First-principles data

[r2SCAN meta-GGA] cubic PtGaAlIn6O8 [F-43m]: formation energy from the elements = -1.83 eV/atom
[DFT-LDA] C12H12N2Po2 [P-1]: CBM effective mass = 0.59 m_e
[WC] cubic PdPtFe4 [F-43m], spins tetrahedral: magnetic moment per atom = 0.00 μ_B/atom
[rVV10] orthorhombic C2Cl2FNS [P2_12_12_1], +3.6% biaxial strain in the (001) plane: calculated direct band gap = 3.486 eV
[r2SCAN meta-GGA] trigonal Mg2GeS4 [P-3m1]: CBM effective mass = 0.30 m_e
[r2SCAN meta-GGA] LaPd4Zn [P-6m2]: formation energy from the elements = -0.68 eV/atom
[r2SCAN meta-GGA] tetragonal Co2Mg2Ge [P4/mbm]: DOS within ~0.2 eV of E_F = 0.419 states/eV per atom, spin polarisation in the vicinity of the Fermi level = 34.10 %, maximum atom-resolved spin moment = 0.574 Bohr magnetons
[B3LYP] rutile tin dioxide, +3% biaxial strain in the (100) plane: calculated direct band gap = 2.807 eV [observed: unstrained SnO2 (P42/mnm): band gap 3.6 eV (0 K)]